Calculated properties

Crystal; System; Method; Remark; Result
oxygen interstitial near the heterointerface of an amorphous Al2O3 film on amorphous InGa3Zn2O8; 1.6 Å from interface 2 in a-InGa3Zn2O8, bonded to 1 O for q = +2 and to 2 Ga + 1 Zn for q = -2; HSE06; "one site in one model; this method missed its lab check"; "+1/0 trap level above the valence band edge of amorphous InGa3Zn2O8 1.56 eV; CTL (+1/0) depth below the a-InGa3Zn2O8 CBM 1.30 eV; +1/0 trap level above the valence band edge of amorphous Al2O3 1.18 eV; CTL (+1/0) depth below the a-Al2O3 CBM 4.26 eV"
V_O–N complex near the a-HfO2/a-InGa3Zn2O8 interface; depth in a-HfO2 = 1.0 Å, relative to interface 1; TASK; "one site in one model; a metastable level in HSE06; includes a wider rearrangement of the stack; the same calculation in HSE06 missed its lab check"; "+3/+2 trap level above the valence band edge of amorphous InGa3Zn2O8 1.99 eV; +2/+1 trap level above the valence band edge of amorphous InGa3Zn2O8 1.26 eV; +1/0 trap level above the valence band edge of amorphous InGa3Zn2O8 1.68 eV"